Calculated properties

Compound; Space group; Case; Method; Remark; Result; experiment
Co2TlSe2; I4/mmm; (101) surface, 3.6 Å film; HSE06 hybrid DFT; doubtful; "spin polarization near the Fermi level 26.13 %; max. atomic spin moment ms 2.120 μ_B"; -
UPS; P4/nmm; (100) surface, 3.7 Å film; r2SCAN meta-GGA; -; "DOS within ~0.2 eV of EF 0.724 states/eV per atom; spin polarization near the Fermi level 92.56 %; max. atomic spin moment ms 2.438 μ_B"; -
LaPd₄P₂; P4₂/mnm; As replacing P, sublattice concentration 1/8; r2SCAN meta-GGA; -; energy of substitution 0.26 eV; -
Ti6SnGePt; P-6; -; DFT (PBEsol); -; "DOS within ~0.4 eV of EF 1.018 states/eV per atom; energy of mixing ΔE_mix (reference states: Ti₆Ge₂Pt and Ti₆Sn₂Pt, both in space group P-62m) -5.292 meV/atom"; -
MoPtPd; -; (110) film, about 11 Å thick (on the ordered crystal's own axes), with Ag for the outermost Pd; DFT (PBEsol); -; "mean NN distance 2.642 Å; thickness t measured between outermost atomic centres 9.673 Å; shortest interatomic distance between a substituted site and the remainder of the film 2.746 Å"; -
MgZnSSe (11-20) surface; R3m; 8.0-Å-thick slab; PET-OMAD-S+D3(BJ) (machine-learned potential); -; surface energy 0.74 J m⁻²; -
Ga₄AlAs₅ (100) surface; Imm2; 6.0-Å-thick slab; MACE-MPA-0 (machine-learned potential); -; surface energy 0.60 J m⁻²; -
SrCa₂TeO₆; R-3; neutral Sr on the Ca site, cell size N_atoms = 40; DD-RSH-CAM; -; "calculated maximum bandgap in the neighbourhood of the Fermi energy 7.219 eV; calculated E_gap (HOMO-LUMO) 7.219 eV"; -
TaPt (101) surface; P4/mmm; 18.4-Å-thick slab; HSE12s; -; DOS within ~0.2 eV of EF 0.577 states/eV per atom; -
Fe₅Pt₅Pd₂; C2/m; -; r2SCAN meta-GGA; doubtful: it includes the strain energy of another functional's geometry; heat of formation -0.21 eV atom⁻¹; -
Hf2TiS6; -; sheet; mBEEF; -; ionization potential (IP) 6.85 eV; -
2H-SnS2; P-3m1; Mn substituting for Sn, 1 in 9; DD-RSH-CAM; -; "calculated maximum bandgap in the neighbourhood of the Fermi energy 1.384 eV; calculated E_gap (HOMO-LUMO) 1.384 eV; net spin magnetisation per cell 3 μ_B; max. atomic spin moment ms 4.077 μ_B"; undoped SnS2 (P-3m1): band gap 2.2 eV (298 K, direct)
Fe₅O₈ (100) surface; C2/m; 4.8-Å-thick slab; DFT (PBEsol); -; "DOS within ~0.2 eV of EF 0.652 states/eV per atom; spin polarization near the Fermi level -44.35 %; max. atomic spin moment ms 2.599 μ_B"; -
Zn₄S₃Te (11-20) surface; R3m; 9.8-Å-thick slab; r2SCAN meta-GGA; -; calculated lowest direct bandgap 2.101 eV; -
rock-salt SrS; Fm-3m; (001) surface, 14.9 Å film; AM05; -; conduction band minimum below the vacuum level 1.64 eV; -
Ag₄Zn₃; I4/mmm; neutral Ag vacancy (site 1 of 2), 35-atom supercell, Zn-rich conditions; r2SCAN meta-GGA; -; energy of formation 0.48 eV; -